crystal & system & theory & remark & result \\
\hline
elementary step CH2CH(O)CH2NC* → CH2CHCH2NC* + O* on the Ni-terminated (100) surface of δ-Ni2Si (axes b < a < c) & - & optB88-vdW//rev-vdW-DF2 & not checked against measurements & reaction energy at infinite separation of the adsorbed species -0.72 eV \\
clean (111) surface of Cu & reaction MoO2Cl2 → MoOCl2* + O* (dissociative adsorption), surface cell area 0.88 nm² & rev-vdW-DF2//r2SCAN+rVV10 & not checked against measurements; a structure isn't fully relaxed & E_rxn (product vs. separated reactants) 0.15 eV \\